Pb3BeN2O (space group P4/mmm) by TPSS (remark: doubtful: it includes the strain energy of another functional's geometry) -> enthalpy of formation -0.02 eV atom⁻¹
Ge3 Si2 Sn1 (space group Cm) by PET-OMAD-S (machine-learned potential) (remark: without LO-TO splitting) -> highest Γ-point phonon frequency 449 cm-1